{"formula": "Hf₅Sb₄", "sg": "P6₃/mcm, hexagonal", "xc": "r2SCAN", "computed electronic band gap [eV]": 0.00}
{"formula": "Li2CdSiS2Se2", "sg": "Cc", "case": "-1.5% biaxial strain in the (001) plane", "xc": "CHGNet 0.3.0 (machine-learned potential)", "energy relative to the unstrained structure [meV per atom]": 0.937, "mean biaxial stress (tension positive) [GPa]": -0.452}